Computed values

Formula & System & Functional & Remark & Result \\
\hline
aluminum nitride (AlN) & point defect Sb$_\text{N}$, total magnetization (μB): 3 for q = +3, 2 for q = +2 & r2SCAN meta-GGA & the spin is unsure; this method missed its lab check & (+3/+2) thermodynamic transition level above the valence band edge 0.39 eV; (+3/+2) thermodynamic transition level below the conduction band edge 4.51 eV \\
the transition state of the gas-phase ligand exchange HfHCl3 + SiH4 → HfH2Cl2 + SiH3Cl & singlet path & ωB97X-D3(BJ) & - & r(Si–Cl) for the bond being formed 2.28 Å; forming-bond Si-Cl Mayer BO 0.72 \\
unsupported 8-cation-layer (101) slab cleaved from ferroelectric o-Hf$_{0.5}$Zr$_{0.5}$O$_{2}$ (Pca21) & 1 × (H⁺ attached to the negative side, F⁻ to the positive side) per 37 Å² cell, Hf and Zr occupying alternate planes, polar along c & r2SCAN+rVV10 & not checked against measurements; the bare film is only metastable; sensitive to the arrangement of H & ΔIP vs. bare film (bulk VBM reference, mean of both surfaces) -0.09 eV \\
gallium nitride (GaN) & (Li$_\text{Ga}$–B$_\text{Ga}$) defect complex, total magnetization (μB): 1 for q = -1, 0 for q = -2 & DD-r2SCAN & such barriers missed their lab check, and real ones can be far lower & classical electron capture barrier at charge -1 from the configuration coordinate diagram 0.38 eV; Marcus barrier height for electron trapping at the defect with charge -1 0.42 eV; nonradiative hole capture barrier in the Marcus approximation, charge state -2 before capture 0.22 eV \\